Crystal; Space group; System; Theory; Result
ZrTaCrC; P-6m2, No. 187; -; WC; "density of electronic states g(E) within roughly 0.2 eV on either side of the Fermi level 1.117 states/eV per atom; spin polarization around the Fermi energy -1.41 %; maximum local spin moment 0.736 Bohr magnetons"
Ga2AsSb; R3m, No. 160; -1% biaxial strain in the (10-10) plane; DFT-r2SCAN; density of electronic states g(E) within roughly 0.2 eV on either side of the Fermi level 0.020 states/eV per atom